First-principles data

According to hybrid DFT (HSE06), a silicon vacancy near the interface of SiO₂ with the (001) surface of relaxed Si₀.₅Ge₀.₅ (depth in Si₀.₅Ge₀.₅ = 3.3 Å relative to interface 2, first-shell neighbours 2×Ge, 2×Si) (remark: one site in one model; this method missed its lab check) has an isotropic Si-29 hyperfine coupling constant of the atom with the largest spin density, charge state +1 of -341.3 MHz.
According to hybrid DFT (HSE06), V_Si near the SiO₂/Si(111) interface (depth 1.5 Å in Si (interface 2), site coordinated by 4 Si) (remark: one site in one model; the defect moves or rebonds away from this site; this method missed its lab check) has an isotropic Si-29 hyperfine coupling constant of the atom with the largest spin density, charge state +1 of -243.6 MHz.